First-principles data

Zr3HfSi4S4 (I4mm, #107) / PET-OMat-S+D3(BJ) (machine-learned potential) / E_f: -1.38 eV per atom
NbDyO4 (P2/c, #13) / GGA-PBEsol / E_f: -3.17 eV per atom
InGaAl2O6 (Cm) / GGA-PBE / E_f: -2.31 eV per atom
wurtzite ZnO (P63mc) / GGA-PBE (remark: doubtful: it includes the strain energy of another functional's geometry) / E_f: -1.40 eV per atom; vs measured: formation enthalpy = -348 kJ/mol (298 K)
Au3LiRb2 (P-3m1, #164) / r2SCAN+SOC / E_f: -0.31 eV per atom
HgZnS2 (Cm, #8) / r²SCAN / E_f: -0.58 eV per atom
Al3AsSb2 (Imm2, #44) / rSCAN (remark: doubtful: it includes the strain energy of another functional's geometry) / E_f: -0.38 eV per atom
La3YAl4O12 (Im-3m) / GGA-PBE / E_f: -3.24 eV per atom
Bi2FeSe4 (R-3m, #166) / rev-vdW-DF2 / E_f: -0.22 eV per atom
MoW3S8, sheet / PET-OMAD-S+D3(BJ) (machine-learned potential) / E_f: -0.89 eV per atom
Bi2SeSI2 (Pmc21, #26) / r²SCAN / E_f: -0.56 eV per atom
Au4RbCs3 (Im-3m, #229) / r²SCAN / E_f: -0.35 eV per atom